DFT results

PBEsol on HSE06 geometries predicts that Al on Si's site next to Ti on Hf's site in HfSiO4 in I41/amd (charge +2, spin 3/2, about C1 symmetry, nucleus: Ti with 7 O at 1.93 to 2.30 Å, part of the defect, 4.64 Å from the atom with the most spin) (remark: transition-metal guests' couplings missed their lab check; the orbital term is left out, and may be large) has a ⁴⁷Ti anisotropic hyperfine coupling b (A∥ = a + 2b) of 0.03 MHz. HSE06 predicts that a complex of titanium replacing aluminum and yttrium replacing aluminum in w-AlN (charge 0, spin 1/2, about Cs symmetry, nucleus: Ti with 4 N at 1.96 to 2.05 Å, part of the defect and with the most spin) (remark: transition-metal guests' couplings missed their lab check; the orbital term is left out, and may be large) has a ⁴⁷Ti anisotropic hyperfine coupling b (A∥ = a + 2b) of 13.0 MHz. DD-PBE0 on HSE06 geometries predicts that Al on Zr's site next to Ti on Hf's site in HfZrO4 in Pc (polar orthorhombic phase, Hf and Zr in alternate (001) planes, charge -2, spin 1/2, about C1 symmetry, nucleus: Ti with 6 O at 2.02 to 2.20 Å, part of the defect and with the most spin) (remark: transition-metal guests' couplings missed their lab check; the orbital term is left out, and may be large) has a ⁴⁷Ti anisotropic hyperfine coupling b (A∥ = a + 2b) of 17.3 MHz. r2SCAN on HSE06 geometries predicts that a complex of titanium replacing hafnium and an interstitial hydrogen atom in polar orthorhombic HfO<sub>2</sub> in Pca2<sub>1</sub>, No. 29 (charge +2, spin 1/2, about C1 symmetry, nucleus: Ti with 7 O at 1.89 to 2.43 Å and 1 H at 2.33 Å, part of the defect, 2.07 Å from the atom with the most spin) (remark: transition-metal guests' couplings missed their lab check; the electron may be partly the host's own; the orbital term is left out, and may be large; in a test radical the isotropic part was over 25% off the all-electron value) has a ⁴⁷Ti anisotropic hyperfine coupling b (A∥ = a + 2b) of 0.19 MHz. HSE06 gives Si on N's site next to Ti on Si's site in beta-Si3N4 in P63/m (charge +2, spin 3/2, on the N site with 3 Si at a mean 1.74 Å, about Cs symmetry, nucleus: Ti with 5 N at 2.34 to 2.75 Å and 3 Si at 2.56 to 2.66 Å, part of the defect and with the most spin) (remark: transition-metal guests' couplings missed their lab check; the ground state is unsure; the orbital term is left out, and may be large) a ⁴⁷Ti anisotropic hyperfine coupling b (A∥ = a + 2b) of 0.95 MHz. PBEsol on HSE06 geometries gives a complex of magnesium replacing titanium and a vacant oxygen site in rutile TiO<sub>2</sub> in P4<sub>2</sub>/mnm, No. 136 (charge -1, spin 1/2, about C1 symmetry, nucleus: Ti with 6 O at 1.92 to 2.00 Å, 3.58 Å from the atom with the most spin, mean of 2 alike) (remark: hardly checked against measurements for such a metal; the orbital term is left out, and may be large) a ⁴⁷Ti anisotropic hyperfine coupling b (A∥ = a + 2b) of -0.34 MHz. HSE06 gives titanium replacing magnesium in B1 MgO (charge +1, spin 1/2, about D4h symmetry, nucleus: Ti with 6 O at 2.01 to 2.09 Å, part of the defect and with the most spin) (remark: transition-metal guests' couplings missed their lab check; the orbital term is left out, and may be large) a ⁴⁷Ti anisotropic hyperfine coupling b (A∥ = a + 2b) of 17.6 MHz. r2SCAN on HSE06 geometries gives Ti on C's site in C in Fd-3m (charge +1, spin 1/2, about C1 symmetry, nucleus: Ti with 12 C at 1.81 to 2.61 Å, part of the defect and with the most spin) (remark: transition-metal guests' couplings missed their lab check; the orbital term is left out, and may be large; in a test radical the isotropic part was over 25% off the all-electron value) a ⁴⁷Ti anisotropic hyperfine coupling b (A∥ = a + 2b) of -4.60 MHz.